Calculated properties

Compound & Symmetry & Case & Functional & Remark & Result \\
\hline
3C-SiC & F-43m & Pt on Si's site, in its lowest form at each charge & HSE06 & the spin is unsure; not checked against measurements & relaxation volume (charge 0) 6.5 Å³; slope of the formation energy with tensile biaxial strain in the (001) plane (charge 0, minimum over orientations) -200 meV/%; slope of the formation energy with tensile biaxial strain in the (001) plane (charge 0, maximum over orientations) -87 meV/%; slope of the formation energy with tensile strain under uniaxial stress along [110] (charge 0, minimum over orientations) -106 meV/%; slope of the formation energy with tensile strain under uniaxial stress along [110] (charge 0, maximum over orientations) -46 meV/% \\
hydroxylated m-HfO$_{2}$($\bar{1}$11) surface (OH coverage: 2.3 nm⁻² terminal, 2.3 nm⁻² bridging) & - & band of the C-C stretch of CH2 bonded to C and Si (mixed with the rock of CH3 bonded to C; wag of CH2 bonded to C and Si; the higher in wavenumber of 2 such; one mode per cell) at the reacting site after the step O-H* + Si(nPr)Cl3 → O-Si(nPr)Cl2* + HCl, simulation cell of 1.3 nm² & r2SCAN+rVV10 & not checked against measurements; the product may have lower forms & infrared intensity (per cell, field normal to the surface) 7.1 km/mol \\